Calculated properties

Task: estimate the r2SCAN result for orthorhombic Sm3NiSi2 (space group No. 62).
Answer: energy of the cheapest swap of two unlike atoms 1.20 eV

Q: What does r2SCAN give for tetragonal Y3GaTe2 (space group No. 139) (elements: metals)?
A: The energy of the cheapest swap of two unlike atoms is -0.02 eV.

Q: What does r2SCAN give for tetragonal TbCu4Al8 (space group No. 139)?
A: The energy of the cheapest swap of two unlike atoms is 0.49 eV.

Q: What does r2SCAN+rVV10 give for Na2CdSe2 (space group Ibam) (elements: metals)?
A: The energy of the cheapest swap of two unlike atoms is 0.54 eV.

Q: What does r2SCAN give for rhombohedral Ti12Ga8N3 (space group No. 155) (elements: metals)?
A: The energy of the cheapest swap of two unlike atoms is 1.66 eV.

Task: estimate the r2SCAN result for Cr2Ni (space group P42/mnm).
Answer: energy of the cheapest swap of two unlike atoms 0.21 eV

Q: What does r2SCAN give for double perovskite Ba2LuNbO6?
A: The energy of the cheapest swap of two unlike atoms is 1.36 eV.

Q: What does HSE06 give for CuBe2GaS4 (space group I-4) (elements: metals)?
A: The energy of the cheapest swap of two unlike atoms is 0.43 eV.

Q: What does r2SCAN give for tetragonal Ni4Rh3 (space group No. 139)?
A: The energy of the cheapest swap of two unlike atoms is -0.10 eV.

Q: What does r2SCAN give for MnCoSn4 (space group I422)?
A: The energy of the cheapest swap of two unlike atoms is 0.20 eV.

Task: estimate the r2SCAN result for Ca5Cu2N4 (space group P4/ncc).
Answer: energy of the cheapest swap of two unlike atoms 2.34 eV

Q: What does r2SCAN give for orthorhombic MgFeIr (space group No. 74)?
A: The energy of the cheapest swap of two unlike atoms is 0.73 eV.

Task: estimate the r2SCAN result for monoclinic Li5YS4 (space group No. 10) (elements: metals).
Answer: energy of the cheapest swap of two unlike atoms 0.13 eV

Task: estimate the r2SCAN+rVV10 result for monoclinic In2Te3 (space group No. 9) (elements: metals) (remark: another defect is cheaper).
Answer: energy of the cheapest swap of two unlike atoms 2.34 eV

Task: estimate the r2SCAN result for Cu2GeTe2S (space group Imm2).
Answer: energy of the cheapest swap of two unlike atoms 0.45 eV

Task: estimate the r2SCAN result for tetragonal ordered GaSb0.5P0.5 (space group No. 115).
Answer: energy of the cheapest swap of two unlike atoms 1.85 eV